First-principles data

compound  method  remark  valence band offset of PrOI with respect to ZnSe [eV]  conduction band offset of PrOI with respect to ZnSe [eV]
P4/nmm PrOI(001) grown on F-43m ZnSe(110)  r2SCAN+rVV10 with HSE06 band edges  4f levels left out  -0.69  1.29